TlAsO<sub>3</sub> [R-3, rhombohedral] / r²SCAN+rVV10 / calculated density: 6.99 g/cm³ / decomposition energy ΔE<sub>d</sub> (compound minus competing phases): -28 meV/atom / crystal binding energy relative to isolated atoms: 4.08 eV per atom